PbHfN2 (P4/nmm, #129) by GGA-PBEsol -> mean atomic volume 15.8 Å3/atom
Ni2PAsSe6 (Cm, #8), biaxially strained by -2.4% in the (001) plane by DFT-LDA -> mean atomic volume 19.2 Å3/atom
HfSSe (P2/m, #10) by rev-vdW-DF2 -> mean atomic volume 23.6 Å3/atom
yttrium (P6_3/mmc, #194), 6 GPa by MEAM (force field) -> mean atomic volume 29.8 Å3/atom